Calculated properties

DFT (PBEsol) gives SnPbSe2 (P4/mmm, tetragonal) (remark: doubtful: the cell and its end members may not have kept one structure) an energy of mixing from PbSe and SnSe in the Fm-3m structure of 7.423 meV/atom.